{"formula": "SrGaBS4", "sg": "P4/nbm, No. 125", "xc": "DFT-r2SCAN", "static permittivity": 7.7}
{"formula": "Cs2AgRhF6", "sg": "Fm-3m, No. 225", "case": "in the Cs2KRhF6 lattice", "xc": "DFT-r2SCAN", "static permittivity": 8.6}
{"formula": "CdZn2S3", "sg": "Cc, No. 9", "case": "at a pressure of 2 GPa", "xc": "DFT-PBEsol", "static permittivity": 9.1}
{"formula": "CsRbAg2Te2", "sg": "P-3m1", "case": "on the lattice of CsKAg2Te2", "xc": "DFT-PBEsol", "remark": "doubtful", "static permittivity": 12.2}